crystal; symmetry; system; method; remark; result; lab value
monoclinic Sn2GeSi; P2_1/m, No. 11; -; MACE-MPA-0 (machine-learned potential); -; "GH 18.86 GPa; Hill-averaged Young's modulus 50.50 GPa; Poisson's ratio (Voigt–Reuss–Hill average) 0.339; Vickers hardness HV from an empirical formula 2.848 GPa; longitudinal sound velocity vl (polycrystalline) 3.931 km s⁻¹; vt (polycrystal) 1.942 km s⁻¹"; -
NiAs-type molybdenum mononitride; P6_3/mmc, No. 194; uniaxial strain ∥ [0001]: +2.4%; DFT-PBE; -; "unit-cell edge length a 2.838 angstrom; c lattice constant 5.809 angstrom; density ρ 9.011 g cm⁻³; average nearest-neighbor distance 2.190 angstrom; shortest Mo nearest-neighbour distance 2.190 angstrom; longest Mo–X distance (X = first-shell neighbor) 2.190 angstrom"; unstrained MoN (phase not stated): density = 9180 kg/m³
rhombohedral Sc2MnBiO6; R3, No. 146; -; SevenNet-0 (machine-learned potential); -; cell volume per atom 12.8 A^3/atom; -
Ba5Ni5Sb; P-6m2; -; DFT-PBE; -; formation energy from the elements -0.16 eV/atom; -
tetragonal BaSrCa2Ti4O12; I4/mmm, No. 139; ε_biax = +3% in the (001) plane; DFT-PBE; -; "unit-cell edge length a 5.729 angstrom; c lattice constant 15.44 angstrom; density ρ 4.511 g cm⁻³; average nearest-neighbor distance 2.125 angstrom; shortest Ti nearest-neighbour distance 1.892 angstrom; longest Ti–X distance (X = first-shell neighbor) 2.026 angstrom"; -
rhombohedral RuNiSi4; R-3m, No. 166; -; DFT-PBE; -; cell volume per atom 14.5 A^3/atom; -
Ruddlesden-Popper strontium orthostannate; I4/mmm, No. 139; ε_biax = -1.6% in the (110) plane; DFT-r2SCAN; -; "unit-cell edge length a 4.057 angstrom; c lattice constant 12.45 angstrom; density ρ 5.802 g cm⁻³; average nearest-neighbor distance 2.130 angstrom; shortest Sn nearest-neighbour distance 2.028 angstrom; longest Sn–X distance (X = first-shell neighbor) 2.046 angstrom"; unstrained Sr2SnO4 (K2NiF4 type, I4/mmm): a = 4.052, c = 12.58 Å
Ga5AlSb6; P3m1; -1.5% biaxial strain in the (11-20) plane; DFT-r2SCAN; -; "strain-induced change in total energy 5.334 meV/atom; mean in-plane normal stress in the tension-positive convention -1.883 GPa"; -
trigonal TiSiC2; P3m1, No. 156; uniaxial strain ∥ [0001]: -2%; DFT-PBE; -; mean transverse strain ε_trans 0.504 %; -
Al3N2As; P3m1; on the lattice of Al3N2P; DFT-PBE; doubtful; "Drude plasma energy ħω_p along the c axis 3.139 eV; bulk resistivity × MFP, c direction 32.44 10⁻¹⁶ Ω m²"; -
NbMoN2; P-3m1; +3% uniaxial strain along [0001]; MACE-MPA-0 (machine-learned potential); -; cell volume per atom 10.6 A^3/atom; -
monoclinic HfW3Mo2N6; C2/m, No. 12; under 2 GPa; DFT (LDA); -; DOS within ~0.4 eV of EF 0.356 states/eV per atom; -